{"formula": "Ni-Al compound NiAl", "sg": "Pm-3m", "case": "fluorine trapped by the aluminum vacancy, F with 2 Al neighbors, one Ni vacates its site to form the antisite Ni_Al", "xc": "RPBE on rescaled r²SCAN geometries", "remark": "not checked against measurements; the lone vacancy reconstructs, with one Ni atom moved from its own site to a site of Al", "interstitial F–vacancy binding energy without zero-point correction (positive = attractive) [eV]": 1.89, "Eb(F–vacancy) for interstitial F (positive = bound, incl. r²SCAN ZPE) [eV]": 1.91}
{"formula": "Pt", "sg": "Fm-3m", "case": "bound vacancy–fluorine pair, F in 12-fold Pt coordination", "xc": "PBEsol on rescaled r²SCAN geometries", "remark": "not checked against measurements; run without spin, though r2SCAN would give the crystal moments", "interstitial F–vacancy binding energy without zero-point correction (positive = attractive) [eV]": 3.07, "Eb(F–vacancy) for interstitial F (positive = bound, incl. r²SCAN ZPE) [eV]": 3.10}
{"formula": "Ir", "sg": "Fm-3m", "case": "bound vacancy–fluorine pair, F in 9-fold Ir coordination", "xc": "RPBE on rescaled r²SCAN geometries", "remark": "not checked against measurements", "interstitial F–vacancy binding energy without zero-point correction (positive = attractive) [eV]": 3.95, "Eb(F–vacancy) for interstitial F (positive = bound, incl. r²SCAN ZPE) [eV]": 4.00}
{"formula": "zirconium nitride ZrN", "sg": "Fm-3m", "case": "fluorine trapped by the nitrogen vacancy, F in 6-fold Zr coordination", "xc": "PBEsol on rescaled r²SCAN geometries", "remark": "not checked against measurements", "interstitial F–vacancy binding energy without zero-point correction (positive = attractive) [eV]": 3.25, "Eb(F–vacancy) for interstitial F (positive = bound, incl. r²SCAN ZPE) [eV]": 3.31}
{"formula": "Os-Al compound OsAl", "sg": "Pm-3m", "case": "fluorine trapped by the aluminum vacancy, F with 2 Al neighbors, one Os vacates its site to form the antisite Os_Al", "xc": "PBEsol on rescaled r²SCAN geometries", "remark": "not checked against measurements; the lone vacancy reconstructs, with one Os atom moved from its own site to a site of Al", "interstitial F–vacancy binding energy without zero-point correction (positive = attractive) [eV]": 3.36, "Eb(F–vacancy) for interstitial F (positive = bound, incl. r²SCAN ZPE) [eV]": 3.39}
{"formula": "Au-Al compound AuAl2", "sg": "Fm-3m", "case": "fluorine trapped by the aluminum vacancy, F in 1-fold Al coordination", "xc": "RPBE on rescaled r²SCAN geometries", "remark": "not checked against measurements", "interstitial F–vacancy binding energy without zero-point correction (positive = attractive) [eV]": 0.77}
{"formula": "Nb-Al compound NbAl3", "sg": "I4/mmm", "case": "fluorine trapped by the niobium vacancy, F in 2-fold Al coordination", "xc": "r²SCAN+rVV10 on rescaled r²SCAN geometries", "remark": "not checked against measurements", "interstitial F–vacancy binding energy without zero-point correction (positive = attractive) [eV]": 2.40, "Eb(F–vacancy) for interstitial F (positive = bound, incl. r²SCAN ZPE) [eV]": 2.42}
{"formula": "titanium silicide TiSi2", "sg": "Cmcm", "case": "fluorine trapped by the silicon vacancy, lowest-energy Si site, F coordinated by 3 Ti and 3 Si", "xc": "PBEsol on rescaled r²SCAN geometries", "remark": "not checked against measurements", "interstitial F–vacancy binding energy without zero-point correction (positive = attractive) [eV]": 2.50, "Eb(F–vacancy) for interstitial F (positive = bound, incl. r²SCAN ZPE) [eV]": 2.51}
{"formula": "molybdenum silicide Mo3Si", "sg": "Pm-3n", "case": "fluorine trapped by the molybdenum vacancy, F coordinated by 3 Mo and 3 Si", "xc": "r2SCAN meta-GGA", "remark": "not checked against measurements", "interstitial F–vacancy binding energy without zero-point correction (positive = attractive) [eV]": 3.32, "interstitial F–vacancy binding energy including zero-point energy (positive = attractive) [eV]": 3.35}
{"formula": "Co-Al compound CoAl", "sg": "Pm-3m", "case": "fluorine trapped by the aluminum vacancy, 4 Al and 1 Co around F, with one Co hop giving V_Co + Co_Al", "xc": "r²SCAN+rVV10 on rescaled r²SCAN geometries", "remark": "not checked against measurements; run without spin, though r2SCAN would give the crystal moments; run without spin, though it lies lower with spin", "interstitial F–vacancy binding energy without zero-point correction (positive = attractive) [eV]": 2.65, "Eb(F–vacancy) for interstitial F (positive = bound, incl. r²SCAN ZPE) [eV]": 2.69}
{"formula": "Ni3Si", "sg": "Pm-3m", "case": "F trapped at a vacancy of Si, F next to 12 Ni", "xc": "r2SCAN meta-GGA", "remark": "not checked against measurements", "interstitial F–vacancy binding energy without zero-point correction (positive = attractive) [eV]": 2.93}
{"formula": "Ir-Al compound IrAl", "sg": "Pm-3m", "case": "fluorine trapped by the iridium vacancy, F in 6-fold Al coordination", "xc": "RPBE on rescaled r²SCAN geometries", "remark": "not checked against measurements; the real crystal is probably full of vacancies, unlike this ideal one", "interstitial F–vacancy binding energy without zero-point correction (positive = attractive) [eV]": 3.34, "Eb(F–vacancy) for interstitial F (positive = bound, incl. r²SCAN ZPE) [eV]": 3.38}
{"formula": "RhAl", "sg": "Pm-3m", "case": "F trapped at a vacancy of Al, F next to 8 Rh and 6 Al", "xc": "r2SCAN meta-GGA", "remark": "not checked against measurements", "interstitial F–vacancy binding energy without zero-point correction (positive = attractive) [eV]": 1.49, "interstitial F–vacancy binding energy including zero-point energy (positive = attractive) [eV]": 1.53}
{"formula": "nickel silicide Ni2Si", "sg": "Pnma", "case": "fluorine trapped by the silicon vacancy, F in 10-fold Ni coordination", "xc": "PBEsol on rescaled r²SCAN geometries", "remark": "not checked against measurements", "interstitial F–vacancy binding energy without zero-point correction (positive = attractive) [eV]": 2.18, "Eb(F–vacancy) for interstitial F (positive = bound, incl. r²SCAN ZPE) [eV]": 2.21}
{"formula": "tantalum nitride TaN", "sg": "P-6m2", "case": "fluorine trapped by the tantalum vacancy, F coordinated by 2 Ta and 4 N", "xc": "r2SCAN meta-GGA", "remark": "not checked against measurements", "interstitial F–vacancy binding energy without zero-point correction (positive = attractive) [eV]": 3.44, "interstitial F–vacancy binding energy including zero-point energy (positive = attractive) [eV]": 3.46}
{"formula": "Pd2Si", "sg": "P-62m", "case": "F trapped at a vacancy of Pd, the lowest of the inequivalent Pd sites, F next to 1 Si", "xc": "r2SCAN meta-GGA", "remark": "not checked against measurements", "interstitial F–vacancy binding energy without zero-point correction (positive = attractive) [eV]": 0.90, "interstitial F–vacancy binding energy including zero-point energy (positive = attractive) [eV]": 0.90}
{"formula": "Ni-Al compound Ni3Al", "sg": "Pm-3m", "case": "fluorine trapped by the aluminum vacancy, 1 Al and 2 Ni around F, with one Ni hop giving V_Ni + Ni_Al", "xc": "r²SCAN+rVV10 on rescaled r²SCAN geometries", "remark": "not checked against measurements; run without spin, though r2SCAN would give the crystal moments", "interstitial F–vacancy binding energy without zero-point correction (positive = attractive) [eV]": 2.51, "Eb(F–vacancy) for interstitial F (positive = bound, incl. r²SCAN ZPE) [eV]": 2.55}
{"formula": "cobalt silicide CoSi", "sg": "P213", "case": "fluorine trapped by the silicon vacancy, F coordinated by 6 Co and 3 Si", "xc": "r2SCAN meta-GGA", "remark": "not checked against measurements", "interstitial F–vacancy binding energy without zero-point correction (positive = attractive) [eV]": 3.41, "interstitial F–vacancy binding energy including zero-point energy (positive = attractive) [eV]": 3.44}
{"formula": "Cu", "sg": "Fm-3m", "case": "bound vacancy–fluorine pair, F in 12-fold Cu coordination", "xc": "r2SCAN meta-GGA", "remark": "not checked against measurements", "interstitial F–vacancy binding energy without zero-point correction (positive = attractive) [eV]": 2.08}
{"formula": "titanium nitride TiN", "sg": "Fm-3m", "case": "fluorine trapped by the titanium vacancy, F coordinated by 3 Ti and 4 N", "xc": "PBEsol on rescaled r²SCAN geometries", "remark": "not checked against measurements", "interstitial F–vacancy binding energy without zero-point correction (positive = attractive) [eV]": 2.04, "Eb(F–vacancy) for interstitial F (positive = bound, incl. r²SCAN ZPE) [eV]": 2.06}